[Mg(C2H4O7P2)(H2O)4]²⁻ dianion in the aqueous phase, octahedral, singlet, ligand bound by 2 phosphoryl O, protonated at alcohol O; ligand, in any protonation state: 1-hydroxyethane-1,1-diphosphonate by B3LYP-D4/C-PCM with 12 explicit outer waters => average Mg–O bond distance for coordinated phosphoryl groups 2.062 angstrom, mean Mg–O(water) bond distance 2.117 angstrom, H-bond count with outer waters (solute as donor) 3, number of hydrogen bonds accepted from outer-sphere water molecules 9